Calculated properties

Formula  Symmetry  Theory  Remark  m_e* [mₑ]
HfGeSiO6  P2, #3  GGA-PBEsol  -  0.88
NaMgLaMoO6  F-43m, #216  GGA-PBE  -  1.00
Sb2S3  R-3m, #166  PBE+D3(BJ)  doubtful: the gap is so narrow that the bands may be inverted  0.17
ordered K0.5Li0.5TaO3  R3, #146  GGA-PBE  -  0.73